Relaxed structures from a DFT study of CH2OH adsorbed on Ru(0001) precovered with 1.3 hfac per nm²

They can include metastable forms and reference structures, such as a clean host or a free molecule. Learned potentials proposed many of the starting structures, and made any amorphous part.

A slab (C11F12H5O5Ru100), relaxed in rev-vdW-DF2 with the first 50 atoms held:
133
Lattice="13.5531 0 0 -6.7765 11.7373 0 0 0 25" pbc="T T F"
Ru 0 1.565 6
Ru 2.711 1.565 6
Ru 5.421 1.565 6
Ru 8.132 1.565 6
Ru 10.842 1.565 6
Ru -1.355 3.912 6
Ru 1.355 3.912 6
Ru 4.066 3.912 6
Ru 6.777 3.912 6
Ru 9.487 3.912 6
Ru -2.711 6.26 6
Ru 0 6.26 6
Ru 2.711 6.26 6
Ru 5.421 6.26 6
Ru 8.132 6.26 6
Ru -4.066 8.607 6
Ru -1.355 8.607 6
Ru 1.355 8.607 6
Ru 4.066 8.607 6
Ru 6.776 8.607 6
Ru -5.421 10.955 6
Ru -2.711 10.955 6
Ru 0 10.955 6
Ru 2.711 10.955 6
Ru 5.421 10.955 6
Ru 1.355 0.782 8.138
Ru 4.066 0.782 8.138
Ru 6.777 0.782 8.138
Ru 9.487 0.782 8.138
Ru 12.198 0.782 8.138
Ru 0 3.13 8.138
Ru 2.711 3.13 8.138
Ru 5.421 3.13 8.138
Ru 8.132 3.13 8.138
Ru 10.843 3.13 8.138
Ru -1.355 5.477 8.138
Ru 1.355 5.477 8.138
Ru 4.066 5.477 8.138
Ru 6.777 5.477 8.138
Ru 9.487 5.477 8.138
Ru -2.711 7.825 8.138
Ru 0 7.825 8.138
Ru 2.711 7.825 8.138
Ru 5.421 7.825 8.138
Ru 8.132 7.825 8.138
Ru -4.066 10.172 8.138
Ru -1.355 10.172 8.138
Ru 1.355 10.172 8.138
Ru 4.066 10.172 8.138
Ru 6.777 10.172 8.138
Ru 5.415 1.561 10.248
Ru 5.427 10.942 10.246
Ru -0.009 1.547 10.28
Ru 10.844 1.534 10.275
Ru 2.706 1.571 10.267
Ru 8.129 1.57 10.265
Ru -1.339 3.923 10.269
Ru 1.371 3.916 10.297
Ru 4.066 3.916 10.274
Ru 6.773 3.911 10.27
Ru 9.476 3.926 10.29
Ru -2.699 6.269 10.263
Ru 0.004 6.262 10.274
Ru 2.707 6.261 10.29
Ru 5.424 6.261 10.28
Ru 8.121 6.264 10.285
Ru -4.07 8.606 10.269
Ru -1.346 8.623 10.255
Ru 1.362 8.599 10.285
Ru 4.076 8.61 10.287
Ru 6.77 8.611 10.285
Ru -5.429 10.948 10.274
Ru -2.711 10.952 10.261
Ru 0.01 10.958 10.265
Ru 2.721 10.953 10.28
Ru 1.395 0.75 12.331
Ru 4.032 0.766 12.317
Ru 9.461 0.793 12.343
Ru 0.034 3.046 12.344
Ru 2.725 3.109 12.339
Ru 10.867 3.105 12.289
Ru 4.036 5.487 12.335
Ru 9.564 5.519 12.334
Ru 5.432 7.814 12.336
Ru 2.756 7.857 12.341
Ru 8.109 7.854 12.337
Ru -4.061 10.18 12.328
Ru -1.362 10.214 12.322
Ru 1.368 10.152 12.331
Ru 4.075 10.187 12.332
Ru 6.78 10.176 12.338
Ru 6.754 0.747 12.396
Ru 12.236 0.805 12.414
Ru 5.367 3.118 12.394
Ru 8.181 3.156 12.415
Ru -1.346 5.432 12.419
Ru 1.352 5.45 12.368
Ru 6.813 5.466 12.359
Ru -2.716 7.894 12.373
Ru 0.024 7.883 12.419
O 8.703 1.841 14.103
O 7.278 4.277 14.08
O 0.048 5.611 14.062
O -2.758 5.684 14.078
C 12.387 2.003 14.206
C 7.461 1.246 14.348
C 6.146 3.514 14.338
C -2.638 7.047 14.326
C 6.256 2.064 14.437
H -0.307 2.719 14.398
O 11.199 2.828 14.423
C -0.021 6.968 14.359
C -1.308 7.64 14.452
H 10.427 2.28 14.717
H 12.496 1.248 15.003
H 5.43 1.583 14.965
F 4.842 5.412 15.043
F 8.623 7.237 15.031
H -1.284 8.59 14.99
F 2.273 7.086 15.092
F 1.811 11.059 15.203
C 7.582 0.198 15.447
C 5.253 4.159 15.397
C -3.639 7.511 15.383
C 0.979 7.317 15.46
F 4.139 3.427 15.637
F -3.559 8.844 15.61
F -0.34 11.229 15.614
F 0.894 8.609 15.837
F 7.865 0.788 16.638
F 5.918 4.29 16.567
F 0.751 6.553 16.555
F -3.421 6.883 16.561

A slab (C11F12H5O5Ru100), relaxed in rev-vdW-DF2 with the first 50 atoms held:
133
Lattice="13.5531 0 0 -6.7765 11.7373 0 0 0 25" pbc="T T F"
Ru 0 1.565 6
Ru 2.711 1.565 6
Ru 5.421 1.565 6
Ru 8.132 1.565 6
Ru 10.842 1.565 6
Ru -1.355 3.912 6
Ru 1.355 3.912 6
Ru 4.066 3.912 6
Ru 6.777 3.912 6
Ru 9.487 3.912 6
Ru -2.711 6.26 6
Ru 0 6.26 6
Ru 2.711 6.26 6
Ru 5.421 6.26 6
Ru 8.132 6.26 6
Ru -4.066 8.607 6
Ru -1.355 8.607 6
Ru 1.355 8.607 6
Ru 4.066 8.607 6
Ru 6.776 8.607 6
Ru -5.421 10.955 6
Ru -2.711 10.955 6
Ru 0 10.955 6
Ru 2.711 10.955 6
Ru 5.421 10.955 6
Ru 1.355 0.782 8.138
Ru 4.066 0.782 8.138
Ru 6.777 0.782 8.138
Ru 9.487 0.782 8.138
Ru 12.198 0.782 8.138
Ru 0 3.13 8.138
Ru 2.711 3.13 8.138
Ru 5.421 3.13 8.138
Ru 8.132 3.13 8.138
Ru 10.843 3.13 8.138
Ru -1.355 5.477 8.138
Ru 1.355 5.477 8.138
Ru 4.066 5.477 8.138
Ru 6.777 5.477 8.138
Ru 9.487 5.477 8.138
Ru -2.711 7.825 8.138
Ru 0 7.825 8.138
Ru 2.711 7.825 8.138
Ru 5.421 7.825 8.138
Ru 8.132 7.825 8.138
Ru -4.066 10.172 8.138
Ru -1.355 10.172 8.138
Ru 1.355 10.172 8.138
Ru 4.066 10.172 8.138
Ru 6.777 10.172 8.138
Ru 5.414 1.56 10.246
Ru -2.695 6.249 10.24
Ru 10.844 1.542 10.279
Ru -0.007 1.556 10.287
Ru 2.702 1.572 10.27
Ru 8.128 1.572 10.265
Ru -1.339 3.913 10.264
Ru 1.365 3.914 10.291
Ru 4.067 3.922 10.267
Ru 6.778 3.912 10.272
Ru 9.478 3.917 10.286
Ru 0.003 6.267 10.278
Ru 2.71 6.278 10.293
Ru 5.431 6.262 10.283
Ru 8.125 6.27 10.294
Ru -4.084 8.616 10.252
Ru -1.339 8.62 10.255
Ru 1.349 8.6 10.304
Ru 4.07 8.609 10.285
Ru 6.772 8.613 10.278
Ru -2.711 10.949 10.262
Ru 5.428 10.947 10.25
Ru -5.427 10.954 10.281
Ru 0.019 10.959 10.28
Ru 2.727 10.953 10.286
Ru 1.393 0.769 12.334
Ru 4.028 0.815 12.307
Ru 9.467 0.802 12.341
Ru 2.724 3.118 12.332
Ru 10.865 3.141 12.302
Ru -1.334 5.494 12.343
Ru 1.408 5.478 12.337
Ru 4.057 5.5 12.33
Ru 9.514 5.529 12.313
Ru -2.742 7.827 12.287
Ru 5.428 7.826 12.34
Ru 8.109 7.839 12.337
Ru 2.752 7.856 12.346
Ru -1.403 10.211 12.337
Ru 1.381 10.164 12.338
Ru 4.091 10.193 12.332
Ru 6.778 10.184 12.338
Ru 6.756 0.764 12.394
Ru 12.236 0.825 12.42
Ru 0.034 3.077 12.351
Ru 5.367 3.121 12.383
Ru 8.182 3.154 12.417
Ru 6.811 5.481 12.376
Ru -4.006 10.172 12.386
Ru 0.005 7.825 12.493
O 8.724 1.796 14.119
O 7.272 4.246 14.082
O -2.608 9.854 14.075
C -1.171 2.045 14.205
C 6.145 3.468 14.335
O -1.094 5.713 14.326
C -2.422 8.46 14.281
C 7.483 1.204 14.36
C 6.278 2.017 14.448
H -0.315 2.771 14.391
O 11.191 2.86 14.435
C -0.399 6.85 14.508
C -0.969 8.163 14.489
H 10.423 2.3 14.72
F 1.554 5.548 14.943
H 12.503 1.291 15.001
H 5.449 1.532 14.966
H -0.408 8.937 15.023
F 1.626 10.809 15.018
F 4.855 5.362 15.071
F -4.656 8.382 15.149
C 7.594 0.109 15.414
C 5.25 4.099 15.401
C 0.809 6.614 15.407
C -3.366 7.994 15.389
F -3.377 6.655 15.543
F 1.643 7.671 15.505
F 4.128 3.372 15.619
F -0.38 11.308 15.733
F 8.145 0.595 16.552
F 5.907 4.199 16.581
F -3.019 8.538 16.585
F 0.419 6.282 16.655

A slab (C11F12H5O5Ru100), relaxed in rev-vdW-DF2 with the first 50 atoms held:
133
Lattice="13.5531 0 0 -6.7765 11.7373 0 0 0 25" pbc="T T F"
Ru 0 1.565 6
Ru 2.711 1.565 6
Ru 5.421 1.565 6
Ru 8.132 1.565 6
Ru 10.842 1.565 6
Ru -1.355 3.912 6
Ru 1.355 3.912 6
Ru 4.066 3.912 6
Ru 6.777 3.912 6
Ru 9.487 3.912 6
Ru -2.711 6.26 6
Ru 0 6.26 6
Ru 2.711 6.26 6
Ru 5.421 6.26 6
Ru 8.132 6.26 6
Ru -4.066 8.607 6
Ru -1.355 8.607 6
Ru 1.355 8.607 6
Ru 4.066 8.607 6
Ru 6.776 8.607 6
Ru -5.421 10.955 6
Ru -2.711 10.955 6
Ru 0 10.955 6
Ru 2.711 10.955 6
Ru 5.421 10.955 6
Ru 1.355 0.782 8.138
Ru 4.066 0.782 8.138
Ru 6.777 0.782 8.138
Ru 9.487 0.782 8.138
Ru 12.198 0.782 8.138
Ru 0 3.13 8.138
Ru 2.711 3.13 8.138
Ru 5.421 3.13 8.138
Ru 8.132 3.13 8.138
Ru 10.843 3.13 8.138
Ru -1.355 5.477 8.138
Ru 1.355 5.477 8.138
Ru 4.066 5.477 8.138
Ru 6.777 5.477 8.138
Ru 9.487 5.477 8.138
Ru -2.711 7.825 8.138
Ru 0 7.825 8.138
Ru 2.711 7.825 8.138
Ru 5.421 7.825 8.138
Ru 8.132 7.825 8.138
Ru -4.066 10.172 8.138
Ru -1.355 10.172 8.138
Ru 1.355 10.172 8.138
Ru 4.066 10.172 8.138
Ru 6.777 10.172 8.138
Ru 5.413 1.563 10.248
Ru -5.417 10.952 10.248
Ru 0 1.549 10.279
Ru 10.839 1.543 10.282
Ru 2.704 1.569 10.269
Ru 8.132 1.572 10.273
Ru -1.347 3.913 10.279
Ru 1.367 3.914 10.281
Ru 4.065 3.916 10.276
Ru 6.775 3.91 10.268
Ru 9.479 3.917 10.281
Ru -2.692 6.262 10.263
Ru -0.002 6.256 10.27
Ru 2.707 6.258 10.288
Ru 5.422 6.253 10.29
Ru 8.12 6.256 10.278
Ru -4.071 8.61 10.27
Ru -1.349 8.618 10.253
Ru 1.358 8.598 10.28
Ru 4.068 8.606 10.28
Ru 6.773 8.622 10.286
Ru 5.434 10.949 10.267
Ru -2.715 10.951 10.264
Ru 0.008 10.955 10.27
Ru 2.707 10.96 10.289
Ru 1.35 0.762 12.329
Ru 4.027 0.762 12.317
Ru 12.222 0.793 12.331
Ru 0.014 3.061 12.323
Ru 2.707 3.104 12.338
Ru 10.899 3.081 12.305
Ru 4.025 5.474 12.334
Ru 9.568 5.505 12.329
Ru 2.721 7.825 12.328
Ru 8.149 7.82 12.324
Ru 1.339 10.146 12.327
Ru -4.063 10.177 12.327
Ru -1.374 10.21 12.323
Ru 4.048 10.186 12.341
Ru 6.738 0.746 12.387
Ru 9.472 0.816 12.362
Ru 5.36 3.116 12.397
Ru 8.194 3.163 12.441
Ru 1.348 5.447 12.366
Ru 6.82 5.444 12.352
Ru 5.454 7.814 12.355
Ru -2.718 7.887 12.379
Ru 0.021 7.888 12.416
Ru 6.75 10.123 12.416
Ru -1.351 5.394 12.451
O 8.674 1.852 14.082
O 7.275 4.281 14.088
O 0.056 5.628 14.066
O -2.766 5.664 14.089
C 5.846 9.32 14.195
C 7.441 1.255 14.335
C 6.136 3.523 14.339
C -2.653 7.032 14.331
H 5.624 8.204 14.345
C 6.234 2.072 14.432
C -0.028 6.987 14.355
C -1.329 7.64 14.448
O 4.608 10.06 14.484
H 5.41 1.593 14.966
F 8.598 7.237 15.014
H -1.317 8.593 14.981
H 3.992 9.514 15.016
H 6.593 9.53 14.979
F 4.849 5.432 15.053
F 2.278 7.22 15.069
F 1.794 11.057 15.171
C 7.57 0.207 15.432
C 5.252 4.17 15.402
C -3.658 7.495 15.382
C 0.964 7.354 15.457
F 4.132 3.451 15.644
F -3.576 8.826 15.621
F -0.352 11.238 15.606
F 0.818 8.627 15.878
F 0.809 6.545 16.527
F 7.869 0.782 16.622
F 5.92 4.297 16.572
F -3.466 6.856 16.556

A slab (C11F12H5O5Ru100), relaxed in rev-vdW-DF2 with the first 50 atoms held:
133
Lattice="13.5531 0 0 -6.7765 11.7373 0 0 0 25" pbc="T T F"
Ru 0 1.565 6
Ru 2.711 1.565 6
Ru 5.421 1.565 6
Ru 8.132 1.565 6
Ru 10.842 1.565 6
Ru -1.355 3.912 6
Ru 1.355 3.912 6
Ru 4.066 3.912 6
Ru 6.777 3.912 6
Ru 9.487 3.912 6
Ru -2.711 6.26 6
Ru 0 6.26 6
Ru 2.711 6.26 6
Ru 5.421 6.26 6
Ru 8.132 6.26 6
Ru -4.066 8.607 6
Ru -1.355 8.607 6
Ru 1.355 8.607 6
Ru 4.066 8.607 6
Ru 6.776 8.607 6
Ru -5.421 10.955 6
Ru -2.711 10.955 6
Ru 0 10.955 6
Ru 2.711 10.955 6
Ru 5.421 10.955 6
Ru 1.355 0.782 8.138
Ru 4.066 0.782 8.138
Ru 6.777 0.782 8.138
Ru 9.487 0.782 8.138
Ru 12.198 0.782 8.138
Ru 0 3.13 8.138
Ru 2.711 3.13 8.138
Ru 5.421 3.13 8.138
Ru 8.132 3.13 8.138
Ru 10.843 3.13 8.138
Ru -1.355 5.477 8.138
Ru 1.355 5.477 8.138
Ru 4.066 5.477 8.138
Ru 6.777 5.477 8.138
Ru 9.487 5.477 8.138
Ru -2.711 7.825 8.138
Ru 0 7.825 8.138
Ru 2.711 7.825 8.138
Ru 5.421 7.825 8.138
Ru 8.132 7.825 8.138
Ru -4.066 10.172 8.138
Ru -1.355 10.172 8.138
Ru 1.355 10.172 8.138
Ru 4.066 10.172 8.138
Ru 6.777 10.172 8.138
Ru 5.413 1.56 10.246
Ru 10.84 1.546 10.282
Ru -0.001 1.557 10.278
Ru 2.706 1.568 10.265
Ru 8.134 1.573 10.274
Ru -1.346 3.914 10.28
Ru 1.365 3.913 10.28
Ru 4.065 3.916 10.274
Ru 6.776 3.906 10.269
Ru 9.479 3.918 10.283
Ru -2.694 6.265 10.264
Ru -0.003 6.257 10.269
Ru 2.709 6.256 10.289
Ru 5.427 6.26 10.269
Ru 8.121 6.256 10.278
Ru -4.069 8.606 10.273
Ru -1.351 8.62 10.253
Ru 1.357 8.602 10.28
Ru 4.079 8.605 10.281
Ru 6.764 8.603 10.28
Ru -5.417 10.955 10.278
Ru -2.717 10.953 10.261
Ru 0.013 10.957 10.268
Ru 2.716 10.964 10.297
Ru 5.426 10.951 10.268
Ru 1.359 0.781 12.337
Ru 4.032 0.763 12.316
Ru 12.219 0.782 12.334
Ru 0.013 3.063 12.325
Ru 2.711 3.118 12.336
Ru 10.898 3.088 12.308
Ru 4.037 5.476 12.329
Ru 9.565 5.507 12.331
Ru 2.711 7.82 12.318
Ru 8.122 7.835 12.329
Ru -4.06 10.18 12.332
Ru -1.358 10.211 12.32
Ru 1.337 10.151 12.323
Ru 6.83 10.189 12.318
Ru 6.743 0.747 12.39
Ru 9.482 0.822 12.368
Ru 5.362 3.113 12.386
Ru 8.191 3.172 12.447
Ru 1.343 5.447 12.365
Ru 6.817 5.453 12.352
Ru -2.72 7.892 12.381
Ru 0.017 7.891 12.419
Ru 5.425 7.862 12.398
Ru 4.075 10.165 12.363
Ru -1.35 5.397 12.45
O 8.677 1.86 14.086
O 7.249 4.28 14.093
O 0.05 5.628 14.069
O -2.771 5.666 14.087
C 7.449 1.255 14.339
C 6.117 3.508 14.332
C -2.658 7.033 14.331
C 6.234 2.058 14.426
C -0.035 6.988 14.356
C 5.215 8.504 14.427
C -1.335 7.642 14.45
O 4.379 9.723 14.495
H 6.181 8.781 14.874
H 3.526 9.513 14.924
H 5.412 1.569 14.954
F 4.734 5.367 14.995
F 8.591 7.238 15.008
H 4.743 7.716 15.028
H -1.324 8.594 14.985
F 2.271 7.207 15.064
F 1.818 11.075 15.199
C 7.58 0.217 15.445
C 5.206 4.136 15.382
C -3.667 7.495 15.38
C 0.956 7.355 15.456
F 4.124 3.372 15.649
F -3.582 8.824 15.623
F -0.333 11.236 15.616
F 0.827 8.635 15.865
F 5.867 4.338 16.543
F 0.799 6.558 16.532
F 7.865 0.804 16.631
F -3.478 6.851 16.554
